Computed values

[PBEsol on r2SCAN geometries] Si(111), with one H on each top Si atom, then modified (added HF: 1.7 per nm²), recoil ejection of F from the surface, kick along the outward normal to the F atom, which has 1 F-Si bond to the surface and lies 0.10 Å below the highest atom, 1.15 nm² cell at 0 K (remark: the same calculation in r2SCAN missed its lab check on differences between elements' cohesive energies): frozen-atom removal energy (to take neutral F far away with every atom frozen) = 6.90 eV
[PBEsol on r2SCAN geometries] fluorinated bixbyite-phase Y2O3 (111) surface with 3.1 bridging F per nm², recoil ejection of O from the surface, kick along the outward normal to the O atom, which has 4 O-Y bonds to the surface and lies 1.78 Å below the highest atom, 1.94 nm² cell at 0 K (remark: not checked against measurements): frozen-atom removal energy (to take neutral O far away with every atom frozen) = 10.08 eV
[DFT-r2SCAN] hydroxylated α-Al2O3(0001), with 15.3 bridging OH per nm², then modified (OH replaced by Br: 0.7 per nm²), recoil ejection of Br from the surface, kick along the outward normal to the Br atom, which has 1 Br-Al bond to the surface and is outermost, 1.37 nm² cell at 0 K (remark: not checked against measurements): frozen-atom removal energy (to take neutral Br far away with every atom frozen) = 4.86 eV
[r2SCAN+rVV10 on r2SCAN geometries] Cl/Al(100) at a coverage of 6.3 atoms/nm², recoil ejection of AlCl from the surface, kick along the outward normal to the group fragment of 1 Al and 1 Cl as a whole with ligands that it shared with its neighbours, which has 7 Al-Al and 1 Cl-Al bonds to the surface and whose Al lies 5.03 Å below the highest atom, 1.27 nm² cell at 0 K (remark: the same calculation in r2SCAN missed its lab check on differences between elements' cohesive energies): frozen-atom removal energy (to take neutral fragment of 1 Al and 1 Cl far away with every atom frozen) = 4.40 eV